{"compound": "BaIr2GaSn", "space_group": "P4/nmm", "system": "(100) surface, 8.9 Å film", "method": "HSE06", "calculated electronic band gap [eV]": 0.00}
{"compound": "ordered W0.75Mo0.25SeTe", "space_group": "P-6m2", "system": "V_Se× center (next to 3 Mo), 48-atom host supercell, chemical potentials taken from the elemental phases", "method": "rVV10", "formation enthalpy [eV]": 3.21}